DFT results

bare zinc-blende ZnS(110), etch step ClF3(g) → ClF2 (on 1 S and 1 Zn) + F (on 1 Zn) (ClF3 breaking its Cl-F bond), 1.22 nm² cell by r²SCAN+rVV10 -> Bader atomic charge of the reacting zinc atom in the transition-state structure 0.98 e, Bader atomic charge of the reacting sulfur atom in the transition-state structure -0.65 e, Bader atomic charge of the reacting chlorine atom in the transition-state structure 0.92 e, Bader atomic charge of the reacting fluorine atom in the transition-state structure -0.47 e
VN (P-6m2), Mg diffusing interstitially by optB86b-vdW on r²SCAN geometries (remark: not checked against measurements) -> migration energy along [001] 1.48 eV, migration energy for three-dimensional diffusion 1.57 eV, solution energy at the highest saddle point, relative to bulk Mg 11.54 eV
Ta₂C (P-3m1), Ir substituting for C (IrC) by PBEsol on r²SCAN geometries (remark: not checked against measurements) -> heat of solution of iridium (references: bulk Ir, diamond-phase carbon) 6.57 eV
bare Pt(111), surface Pt atom (bonded to 9 Pt, and to Cl and Ti of the adsorbate; 0.1 Å above the adsorbate-free surface's top heavy atom; one of 2 alike) beside the adsorbed product of the step TiCl4 → TiCl3* + Cl*, coverage 0.94 per nm² by r²SCAN on r²SCAN+rVV10 geometries (remark: the program warned about the relaxation's electronic state; the product may have lower forms) -> net Bader charge of the platinum atom in the ground state -0.04 e, Pt Bader charge (core-hole state, incl. hole charge) 0.02 e, full span of initial-state Pt 4f7/2 XPS shifts within the set of like atoms (highest − lowest) 0.20 eV
tetragonal rutile SnO₂, Pt substituting for Sn (PtSn), charge +1, spin 1/2, about D2h symmetry, nucleus: Sn with 6 O at 2.05 to 2.16 Å, 3.73 Å from the atom with the most spin, mean of 4 alike by r²SCAN on HSE06 geometries -> Voronoi spin population of the atom -0.002 electrons
hexagonal BN, C–B defect pair (CN–BN), at the measured lattice, charge 0, spin 1/2, about C1 symmetry, nucleus: B with 2 N at 1.43 to 1.45 Å and 1 C at 1.54 Å, 2.56 Å from the atom with the most spin by DD-PBE0 on HSE06 geometries -> isotropic hyperfine parameter a for ¹¹B 11.7 MHz, A_dip(¹¹B) (A∥ = A_iso + 2A_dip) 2.02 MHz, CQ(¹¹B) 3.98 MHz, Voronoi spin population of the atom 0.024 electrons
Gd/F co-substituted anatase TiO₂ with 1 Gd on the Ti sublattice and 1 F on the O sublattice per 16 f.u., stress-free P1 structure, lowest-energy arrangement identified, parent anatase axes, a ≤ b by DFT (LDA) (remark: the same calculation in PBEsol on the r2SCAN+rVV10 structure missed its lab check; functionals give different space groups) -> aa component of the electronic dielectric tensor 6.33, high-frequency relative permittivity ε∞ in the b direction 6.57, high-frequency dielectric constant along c 5.97
corundum (Al₂O₃), La–C defect pair (LaAl–CAl), charge 0, spin 1/2, about C1 symmetry, nucleus: Al with 6 O at 1.76 to 2.05 Å, 2.44 Å from the atom with the most spin by r²SCAN on HSE06 geometries -> aluminum-27 nuclear quadrupole coupling eQV_zz/h -8.01 MHz, Voronoi spin population of the atom 0.004 electrons